Simulation summary

## Si at the interface of a Σ13 (320)[001] symmetric tilt bicrystal of fcc Cu, 1.45 solute atoms per nm²
RPBE results
remark: the same calculation in r2SCAN missed its lab check
most negative segregation energy among the sites, from the most stable site in bulk Cu (negative = attractive): -0.31 eV